SOGGA gives Ca4Cu3AgTe4F4 (I-42m) (remark: doubtful: it includes the strain energy of another functional's geometry) an alloy formation enthalpy from the P4/nmm parent compounds CaCuTeF and CaAgTeF of 10.57 meV per atom.
SOGGA11-X gives AgCa$_{2}$CuF$_{2}$Te$_{2}$ (P$\bar{4}$m2) (remark: doubtful: it includes the strain energy of another functional's geometry) an alloy formation enthalpy from the P4/nmm parent compounds CaCuTeF and CaAgTeF of 18.50 meV per atom.